Simulation summary

| formula | space group | case | method | surface energy [J/m²] |
|---|---|---|---|---|
| PtPd5(11-20) | #187 | 5.4 Å film | PET-OMAD-S (machine-learned potential) | 1.90 |